crystal & symmetry & system & functional & remark & result & lab value \\
\hline
YNiAl4 & Cmcm & temperature: 300 & Boltzmann equation in PET-MAD, on a structure that the potential relaxed and DFT didn't & without scattering by electrons; metallic, and in good metals electrons carry most of the heat; the lattice part leaves out scattering by electrons, so may be too high & mean LTC at room temperature (phonon Boltzmann equation, machine-learned force field) 7.01 W/m·K; lattice thermal conductivity along the most conductive direction at room temperature from the Boltzmann transport equation with a machine-learned potential 8.50 W/m·K; MLIP-BTE phonon thermal conductivity at room temperature, minimised over all directions 5.73 W/m·K; anisotropy factor κ_lat(max)/κ_lat(min) at room temperature from the BTE with MLIP force constants 1.48; direction-averaged LTC in the isotopically pure limit at room temperature (MLP-based phonon BTE) 7.06 W/m·K; lattice thermal conductivity along the a axis at room temperature from the Boltzmann transport equation with a machine learning interatomic potential 8.50 W/m·K & - \\
InSiS3 & R-3, No. 148 & temperature: 300 & Boltzmann equation in PET-MAD, on a structure that the potential relaxed and DFT didn't & - & mean LTC at room temperature (phonon Boltzmann equation, machine-learned force field) 4.33 W/m·K; direction-averaged LTC in the isotopically pure limit at room temperature (MLP-based phonon BTE) 4.36 W/m·K; avg. phonon linewidth/frequency (300 K, BTE, ML potential) 1.94 %; MLIP-BTE fraction of phonon thermal conductivity arising from intermode tunneling at room temperature 3.55 %; relative contribution of four-phonon processes to the scattering of heat-carrying modes at room temperature, from the Boltzmann transport equation with a machine-learned potential 5.2 %; phonon mean free path at 50% cumulative lattice thermal conductivity at room temperature (BTE, machine-learning potential) 65.9 nm & - \\
MgRh2O4 & Fd-3m, No. 227 & temperature: 300 & Boltzmann equation in PET-MAD, on a structure that the potential relaxed and DFT didn't & - & mean LTC at room temperature (phonon Boltzmann equation, machine-learned force field) 52.47 W/m·K; lattice thermal conductivity along the most conductive direction at room temperature from the Boltzmann transport equation with a machine-learned potential 52.47 W/m·K; MLIP-BTE phonon thermal conductivity at room temperature, minimised over all directions 52.47 W/m·K; anisotropy factor κ_lat(max)/κ_lat(min) at room temperature from the BTE with MLIP force constants 1.00; direction-averaged LTC in the isotopically pure limit at room temperature (MLP-based phonon BTE) 52.74 W/m·K; avg. phonon linewidth/frequency (300 K, BTE, ML potential) 0.55 % & - \\
Co10Ge3O16 & R-3m, No. 166 & temperature: 300 & Boltzmann equation in PET-OMat, on a structure that the potential relaxed and DFT didn't & without scattering by spins & mean LTC at room temperature (phonon Boltzmann equation, machine-learned force field) 7.94 W/m·K; lattice thermal conductivity along the most conductive direction at room temperature from the Boltzmann transport equation with a machine-learned potential 8.50 W/m·K; MLIP-BTE phonon thermal conductivity at room temperature, minimised over all directions 7.66 W/m·K; anisotropy factor κ_lat(max)/κ_lat(min) at room temperature from the BTE with MLIP force constants 1.11; direction-averaged LTC in the isotopically pure limit at room temperature (MLP-based phonon BTE) 8.08 W/m·K; lattice thermal conductivity along the a axis at room temperature from the Boltzmann transport equation with a machine learning interatomic potential 7.66 W/m·K & - \\
boron oxide-I & - & temperature: 300 & Boltzmann equation in PET-MAD, on a structure that the potential relaxed and DFT didn't & - & mean LTC at room temperature (phonon Boltzmann equation, machine-learned force field) 8.10 W/m·K; lattice thermal conductivity along the most conductive direction at room temperature from the Boltzmann transport equation with a machine-learned potential 9.77 W/m·K; MLIP-BTE phonon thermal conductivity at room temperature, minimised over all directions 4.75 W/m·K; anisotropy factor κ_lat(max)/κ_lat(min) at room temperature from the BTE with MLIP force constants 2.06; direction-averaged LTC in the isotopically pure limit at room temperature (MLP-based phonon BTE) 8.47 W/m·K; avg. phonon linewidth/frequency (300 K, BTE, ML potential) 1.22 % & B2O3 (amorphous): thermal conductivity 0.52 W/(m K) (298 K, hot-wire) \\
Ag2InGaO4 & C2/m, No. 12 & temperature: 300 & Boltzmann equation in PET-MAD, on a structure that the potential relaxed and DFT didn't & - & mean LTC at room temperature (phonon Boltzmann equation, machine-learned force field) 13.20 W/m·K; lattice thermal conductivity along the most conductive direction at room temperature from the Boltzmann transport equation with a machine-learned potential 20.38 W/m·K; MLIP-BTE phonon thermal conductivity at room temperature, minimised over all directions 9.42 W/m·K; anisotropy factor κ_lat(max)/κ_lat(min) at room temperature from the BTE with MLIP force constants 2.16; direction-averaged LTC in the isotopically pure limit at room temperature (MLP-based phonon BTE) 13.29 W/m·K; avg. phonon linewidth/frequency (300 K, BTE, ML potential) 2.60 % & - \\
Sn5Te6 & C2/m & temperature: 300 & Boltzmann equation in PET-MAD, on a structure that the potential relaxed and DFT didn't & without scattering by electrons; metallic, and in good metals electrons carry most of the heat; the lattice part leaves out scattering by electrons, so may be too high & mean LTC at room temperature (phonon Boltzmann equation, machine-learned force field) 1.20 W/m·K; lattice thermal conductivity along the most conductive direction at room temperature from the Boltzmann transport equation with a machine-learned potential 1.55 W/m·K; MLIP-BTE phonon thermal conductivity at room temperature, minimised over all directions 0.97 W/m·K; anisotropy factor κ_lat(max)/κ_lat(min) at room temperature from the BTE with MLIP force constants 1.60; direction-averaged LTC in the isotopically pure limit at room temperature (MLP-based phonon BTE) 1.21 W/m·K; lattice thermal conductivity along the a axis at room temperature from the Boltzmann transport equation with a machine learning interatomic potential 1.29 W/m·K & - \\
CoPt3O6 & Cmmm, No. 65 & temperature: 300 & Boltzmann equation in PET-OMat, on a structure that the potential relaxed and DFT didn't & without scattering by spins & mean LTC at room temperature (phonon Boltzmann equation, machine-learned force field) 33.43 W/m·K; lattice thermal conductivity along the most conductive direction at room temperature from the Boltzmann transport equation with a machine-learned potential 44.08 W/m·K; MLIP-BTE phonon thermal conductivity at room temperature, minimised over all directions 23.51 W/m·K; anisotropy factor κ_lat(max)/κ_lat(min) at room temperature from the BTE with MLIP force constants 1.87; direction-averaged LTC in the isotopically pure limit at room temperature (MLP-based phonon BTE) 33.73 W/m·K; lattice thermal conductivity along the a axis at room temperature from the Boltzmann transport equation with a machine learning interatomic potential 32.69 W/m·K & - \\
Cu2NiTeO6 & I212121, No. 24 & temperature: 300, grain: 20 & Boltzmann equation in PET-OMat, on a structure that the potential relaxed and DFT didn't & without scattering by spins & mean LTC at room temperature (phonon Boltzmann equation, machine-learned force field) 1.32 W/m·K; lattice thermal conductivity along the most conductive direction at room temperature from the Boltzmann transport equation with a machine-learned potential 1.38 W/m·K; MLIP-BTE phonon thermal conductivity at room temperature, minimised over all directions 1.28 W/m·K; anisotropy factor κ_lat(max)/κ_lat(min) at room temperature from the BTE with MLIP force constants 1.07; direction-averaged LTC in the isotopically pure limit at room temperature (MLP-based phonon BTE) 1.32 W/m·K; lattice thermal conductivity along the a axis at room temperature from the Boltzmann transport equation with a machine learning interatomic potential 1.28 W/m·K & - \\
MgV4O10 & P-1 & temperature: 300 & Boltzmann equation in PET-OMat, on a structure that the potential relaxed and DFT didn't & without scattering by spins & mean LTC at room temperature (phonon Boltzmann equation, machine-learned force field) 6.22 W/m·K; lattice thermal conductivity along the most conductive direction at room temperature from the Boltzmann transport equation with a machine-learned potential 7.40 W/m·K; MLIP-BTE phonon thermal conductivity at room temperature, minimised over all directions 4.95 W/m·K; anisotropy factor κ_lat(max)/κ_lat(min) at room temperature from the BTE with MLIP force constants 1.50; direction-averaged LTC in the isotopically pure limit at room temperature (MLP-based phonon BTE) 6.23 W/m·K; lattice thermal conductivity along the a axis at room temperature from the Boltzmann transport equation with a machine learning interatomic potential 5.22 W/m·K & - \\
calcite-type vanadium borate & R-3c, No. 167 & temperature: 300, grain: 50 & Boltzmann equation in PET-OMat, on a structure that the potential relaxed and DFT didn't & without scattering by spins & mean LTC at room temperature (phonon Boltzmann equation, machine-learned force field) 30.94 W/m·K; lattice thermal conductivity along the most conductive direction at room temperature from the Boltzmann transport equation with a machine-learned potential 31.75 W/m·K; MLIP-BTE phonon thermal conductivity at room temperature, minimised over all directions 29.32 W/m·K; anisotropy factor κ_lat(max)/κ_lat(min) at room temperature from the BTE with MLIP force constants 1.08; direction-averaged LTC in the isotopically pure limit at room temperature (MLP-based phonon BTE) 31.22 W/m·K; lattice thermal conductivity along the a axis at room temperature from the Boltzmann transport equation with a machine learning interatomic potential 31.75 W/m·K & - \\
stannite Cu2ZnSiTe4 & I-42m, No. 121 & temperature: 300 & Boltzmann equation in PET-MAD, on a structure that the potential relaxed and DFT didn't & - & mean LTC at room temperature (phonon Boltzmann equation, machine-learned force field) 10.20 W/m·K; lattice thermal conductivity along the most conductive direction at room temperature from the Boltzmann transport equation with a machine-learned potential 10.34 W/m·K; MLIP-BTE phonon thermal conductivity at room temperature, minimised over all directions 9.91 W/m·K; anisotropy factor κ_lat(max)/κ_lat(min) at room temperature from the BTE with MLIP force constants 1.04; direction-averaged LTC in the isotopically pure limit at room temperature (MLP-based phonon BTE) 10.48 W/m·K; avg. phonon linewidth/frequency (300 K, BTE, ML potential) 0.99 % & - \\
HfSnO4 & Cmmm, No. 65 & temperature: 300 & Boltzmann equation in PET-MAD, on a structure that the potential relaxed and DFT didn't & - & mean LTC at room temperature (phonon Boltzmann equation, machine-learned force field) 32.21 W/m·K; lattice thermal conductivity along the most conductive direction at room temperature from the Boltzmann transport equation with a machine-learned potential 44.21 W/m·K; MLIP-BTE phonon thermal conductivity at room temperature, minimised over all directions 25.32 W/m·K; anisotropy factor κ_lat(max)/κ_lat(min) at room temperature from the BTE with MLIP force constants 1.75; direction-averaged LTC in the isotopically pure limit at room temperature (MLP-based phonon BTE) 32.85 W/m·K; avg. phonon linewidth/frequency (300 K, BTE, ML potential) 1.04 % & - \\
Li5Mn6O12 & P1, No. 1 & temperature: 300 & Boltzmann equation in PET-OMat, on a structure that the potential relaxed and DFT didn't & without scattering by spins & mean LTC at room temperature (phonon Boltzmann equation, machine-learned force field) 3.55 W/m·K; lattice thermal conductivity along the most conductive direction at room temperature from the Boltzmann transport equation with a machine-learned potential 5.75 W/m·K; MLIP-BTE phonon thermal conductivity at room temperature, minimised over all directions 1.91 W/m·K; anisotropy factor κ_lat(max)/κ_lat(min) at room temperature from the BTE with MLIP force constants 3.02; direction-averaged LTC in the isotopically pure limit at room temperature (MLP-based phonon BTE) 3.56 W/m·K; lattice thermal conductivity along the a axis at room temperature from the Boltzmann transport equation with a machine learning interatomic potential 3.65 W/m·K & - \\
Gd4O4Se3 & Amm2, No. 38 & temperature: 300 & Boltzmann equation in PET-OMat, on a structure that the potential relaxed and DFT didn't & without scattering by spins & mean LTC at room temperature (phonon Boltzmann equation, machine-learned force field) 4.69 W/m·K; lattice thermal conductivity along the most conductive direction at room temperature from the Boltzmann transport equation with a machine-learned potential 6.01 W/m·K; MLIP-BTE phonon thermal conductivity at room temperature, minimised over all directions 2.18 W/m·K; anisotropy factor κ_lat(max)/κ_lat(min) at room temperature from the BTE with MLIP force constants 2.76; direction-averaged LTC in the isotopically pure limit at room temperature (MLP-based phonon BTE) 4.77 W/m·K; lattice thermal conductivity along the a axis at room temperature from the Boltzmann transport equation with a machine learning interatomic potential 6.01 W/m·K & - \\
LiCr(CO3)2 & R-3, No. 148 & temperature: 300, grain: 20 & Boltzmann equation in PET-OMat, on a structure that the potential relaxed and DFT didn't & without scattering by spins & mean LTC at room temperature (phonon Boltzmann equation, machine-learned force field) 6.30 W/m·K; lattice thermal conductivity along the most conductive direction at room temperature from the Boltzmann transport equation with a machine-learned potential 8.26 W/m·K; MLIP-BTE phonon thermal conductivity at room temperature, minimised over all directions 2.38 W/m·K; anisotropy factor κ_lat(max)/κ_lat(min) at room temperature from the BTE with MLIP force constants 3.48; direction-averaged LTC in the isotopically pure limit at room temperature (MLP-based phonon BTE) 6.34 W/m·K; lattice thermal conductivity along the a axis at room temperature from the Boltzmann transport equation with a machine learning interatomic potential 8.26 W/m·K & - \\
PbVO3 & P4mm, No. 99 & temperature: 300 & Boltzmann equation in PET-OMat, on a structure that the potential relaxed and DFT didn't & without scattering by spins & mean LTC at room temperature (phonon Boltzmann equation, machine-learned force field) 6.47 W/m·K; lattice thermal conductivity along the most conductive direction at room temperature from the Boltzmann transport equation with a machine-learned potential 8.02 W/m·K; MLIP-BTE phonon thermal conductivity at room temperature, minimised over all directions 3.39 W/m·K; anisotropy factor κ_lat(max)/κ_lat(min) at room temperature from the BTE with MLIP force constants 2.36; direction-averaged LTC in the isotopically pure limit at room temperature (MLP-based phonon BTE) 6.49 W/m·K; lattice thermal conductivity along the a axis at room temperature from the Boltzmann transport equation with a machine learning interatomic potential 8.02 W/m·K & - \\
BaTa4O6 & P4/mmm, No. 123 & temperature: 300 & Boltzmann equation in PET-MAD, on a structure that the potential relaxed and DFT didn't & without scattering by electrons; metallic, and in good metals electrons carry most of the heat; the lattice part leaves out scattering by electrons, so may be too high & mean LTC at room temperature (phonon Boltzmann equation, machine-learned force field) 10.90 W/m·K; lattice thermal conductivity along the most conductive direction at room temperature from the Boltzmann transport equation with a machine-learned potential 13.01 W/m·K; MLIP-BTE phonon thermal conductivity at room temperature, minimised over all directions 6.67 W/m·K; anisotropy factor κ_lat(max)/κ_lat(min) at room temperature from the BTE with MLIP force constants 1.95; direction-averaged LTC in the isotopically pure limit at room temperature (MLP-based phonon BTE) 11.01 W/m·K; lattice thermal conductivity along the a axis at room temperature from the Boltzmann transport equation with a machine learning interatomic potential 13.01 W/m·K & - \\
ZnGa2Te4 (zinc gallium telluride) & I-4, No. 82 & temperature: 300 & Boltzmann equation in PET-MAD, on a structure that the potential relaxed and DFT didn't & - & mean LTC at room temperature (phonon Boltzmann equation, machine-learned force field) 6.13 W/m·K; lattice thermal conductivity along the most conductive direction at room temperature from the Boltzmann transport equation with a machine-learned potential 6.79 W/m·K; MLIP-BTE phonon thermal conductivity at room temperature, minimised over all directions 5.80 W/m·K; anisotropy factor κ_lat(max)/κ_lat(min) at room temperature from the BTE with MLIP force constants 1.17; direction-averaged LTC in the isotopically pure limit at room temperature (MLP-based phonon BTE) 6.31 W/m·K; avg. phonon linewidth/frequency (300 K, BTE, ML potential) 0.70 % & - \\
ZnGa2O4 (zinc gallate) & Fd-3m, No. 227 & temperature: 300 & Boltzmann equation in PET-MAD, on a structure that the potential relaxed and DFT didn't & - & mean LTC at room temperature (phonon Boltzmann equation, machine-learned force field) 21.10 W/m·K; lattice thermal conductivity along the most conductive direction at room temperature from the Boltzmann transport equation with a machine-learned potential 21.10 W/m·K; MLIP-BTE phonon thermal conductivity at room temperature, minimised over all directions 21.10 W/m·K; anisotropy factor κ_lat(max)/κ_lat(min) at room temperature from the BTE with MLIP force constants 1.00; direction-averaged LTC in the isotopically pure limit at room temperature (MLP-based phonon BTE) 21.46 W/m·K; avg. phonon linewidth/frequency (300 K, BTE, ML potential) 1.61 % & thermal conductivity 22.13 W/(m K) (spinel, single crystal, 298 K) \\
La2GeS & I41/amd, No. 141 & temperature: 300 & Boltzmann equation in PET-MAD, on a structure that the potential relaxed and DFT didn't & without scattering by electrons; metallic, and in good metals electrons carry most of the heat; the lattice part leaves out scattering by electrons, so may be too high & mean LTC at room temperature (phonon Boltzmann equation, machine-learned force field) 4.49 W/m·K; lattice thermal conductivity along the most conductive direction at room temperature from the Boltzmann transport equation with a machine-learned potential 4.75 W/m·K; MLIP-BTE phonon thermal conductivity at room temperature, minimised over all directions 3.99 W/m·K; anisotropy factor κ_lat(max)/κ_lat(min) at room temperature from the BTE with MLIP force constants 1.19; direction-averaged LTC in the isotopically pure limit at room temperature (MLP-based phonon BTE) 4.51 W/m·K; lattice thermal conductivity along the a axis at room temperature from the Boltzmann transport equation with a machine learning interatomic potential 4.75 W/m·K & - \\
CdGeP2 (cadmium germanium phosphide) & I-42d, No. 122 & temperature: 300 & Boltzmann equation in PET-MAD, on a structure that the potential relaxed and DFT didn't & - & mean LTC at room temperature (phonon Boltzmann equation, machine-learned force field) 13.02 W/m·K; lattice thermal conductivity along the most conductive direction at room temperature from the Boltzmann transport equation with a machine-learned potential 13.19 W/m·K; MLIP-BTE phonon thermal conductivity at room temperature, minimised over all directions 12.68 W/m·K; anisotropy factor κ_lat(max)/κ_lat(min) at room temperature from the BTE with MLIP force constants 1.04; direction-averaged LTC in the isotopically pure limit at room temperature (MLP-based phonon BTE) 13.49 W/m·K; avg. phonon linewidth/frequency (300 K, BTE, ML potential) 0.80 % & thermal conductivity 11 W/(m K) (298 K) \\
Nd2MnPdO6 & P21/c & temperature: 300 & Boltzmann equation in PET-OMat, on a structure that the potential relaxed and DFT didn't & without scattering by spins & mean LTC at room temperature (phonon Boltzmann equation, machine-learned force field) 3.79 W/m·K; lattice thermal conductivity along the most conductive direction at room temperature from the Boltzmann transport equation with a machine-learned potential 3.89 W/m·K; MLIP-BTE phonon thermal conductivity at room temperature, minimised over all directions 3.66 W/m·K; anisotropy factor κ_lat(max)/κ_lat(min) at room temperature from the BTE with MLIP force constants 1.06; direction-averaged LTC in the isotopically pure limit at room temperature (MLP-based phonon BTE) 3.82 W/m·K; lattice thermal conductivity along the a axis at room temperature from the Boltzmann transport equation with a machine learning interatomic potential 3.87 W/m·K & - \\
scheelite-type calcium tungstate & - & temperature: 300 & Boltzmann equation in PET-MAD, on a structure that the potential relaxed and DFT didn't & - & mean LTC at room temperature (phonon Boltzmann equation, machine-learned force field) 2.76 W/m·K; lattice thermal conductivity along the most conductive direction at room temperature from the Boltzmann transport equation with a machine-learned potential 2.89 W/m·K; MLIP-BTE phonon thermal conductivity at room temperature, minimised over all directions 2.49 W/m·K; anisotropy factor κ_lat(max)/κ_lat(min) at room temperature from the BTE with MLIP force constants 1.16; direction-averaged LTC in the isotopically pure limit at room temperature (MLP-based phonon BTE) 2.77 W/m·K; avg. phonon linewidth/frequency (300 K, BTE, ML potential) 2.90 % & thermal conductivity 4.6 W/(m K) (single crystal) \\